DFT results

Co9Pd (Amm2) by r²SCAN -> shear modulus 58 GPa, Young's modulus 159 GPa
CuSiO3 (P21/m) by r²SCAN+U -> shear modulus 47 GPa, Young's modulus 117 GPa
LiFeSi2O6 (I-42d) by r²SCAN+U -> shear modulus 30 GPa, Young's modulus 74 GPa
Fe1 O6 Pd1 Te1 (P312) by r²SCAN+U -> shear modulus 63 GPa, Young's modulus 164 GPa
Al1 Mo1 O3 (R-3) by r²SCAN -> shear modulus 116 GPa, Young's modulus 299 GPa
As2 La1 Mn2 Te2 Y1 (Pmm2) by r²SCAN+rVV10 -> shear modulus 31 GPa, Young's modulus 79 GPa
Fe21Ga7O40 (C2) by r²SCAN+U -> shear modulus 71 GPa, Young's modulus 189 GPa
Ruddlesden–Popper SrTb<sub>2</sub>Fe<sub>2</sub>O<sub>7</sub> by r²SCAN+U+rVV10 -> shear modulus 78 GPa, Young's modulus 203 GPa
Co2 Li2 Ni1 Rh3 (P-6m2) by PBEsol -> shear modulus 64 GPa, Young's modulus 169 GPa
Ba3 O12 Os4 (Im-3m) by r²SCAN -> shear modulus 98.9 GPa, Young's modulus 255 GPa
AuIn2Bi (P-3m1) by r²SCAN+rVV10 -> shear modulus 10 GPa, Young's modulus 29 GPa
NaCaNi2N2 (P42/nnm) by r²SCAN -> shear modulus 51 GPa, Young's modulus 130 GPa
Li4 Nb1 O5 (P-1) by r²SCAN -> shear modulus 49 GPa, Young's modulus 122 GPa
Fe8 Nb3 Zr1 (P3m1) by r²SCAN -> shear modulus 89 GPa, Young's modulus 226 GPa
Ge1 Mn3 Y2 (R-3m) by r²SCAN -> shear modulus 49 GPa, Young's modulus 118 GPa
B2 Mn1 O8 Si2 (P321) by r²SCAN+U -> shear modulus 43 GPa, Young's modulus 117 GPa
La2YB3N6 (P-1) by r²SCAN+rVV10 -> shear modulus 58 GPa, Young's modulus 153 GPa
La3RuPb (Pnma) by r²SCAN -> shear modulus 17 GPa, Young's modulus 46 GPa
Fe1 Mn3 Ni1 Si5 (P2<sub>1</sub>2<sub>1</sub>2<sub>1</sub>) by r²SCAN -> shear modulus 112 GPa, Young's modulus 279 GPa
KNiAl2(PO4)3·2H2O (C2/c) by r²SCAN+U -> shear modulus 41 GPa, Young's modulus 105 GPa
Li4 O5 Se1 (C2/c) by r²SCAN -> shear modulus 43 GPa, Young's modulus 109 GPa
Co1 O2 Zn1 (Pmn2<sub>1</sub>) by r²SCAN+U -> shear modulus 38 GPa, Young's modulus 105 GPa
FeMoO3 (R-3) by r²SCAN+U -> shear modulus 75 GPa, Young's modulus 201 GPa
Al4 Cu2 Fe3 Mg1 (P4/mmm) by r²SCAN+rVV10 -> shear modulus 74 GPa, Young's modulus 181 GPa